Simulation summary

- surface reaction CHCCHCCH_ads → CHCCH_ads + CHC_ads over Mo(321): harmonic transition-state theory on RPBE//rev-vdW-DF2 log10 of the forward rate coefficient in s⁻¹ at 200 °C 3.3, log10 of the forward rate coefficient in s⁻¹ at 300 °C 5.1, log10 of the forward rate coefficient in s⁻¹ at 400 °C 6.3, log10 of the reverse reaction rate per site in s⁻¹ at unit coverages and 300 °C -0.5
- reaction CH3C(C)C(CH)CH3* + O* → CH3C(C)C(C)CH3* + OH* on the Ru(0001) surface: harmonic transition-state theory on rev-vdW-DF2 (remark: this method missed its lab check on barriers) lg(kf/s⁻¹) at 200 °C, site-normalised, unit coverages -1.6, lg(kf/s⁻¹) at 300 °C, site-normalised, unit coverages 1.0, lg(kf/s⁻¹) at 400 °C, site-normalised, unit coverages 2.9, log10 of the reverse reaction rate per site in s⁻¹ at unit coverages and 300 °C 4.6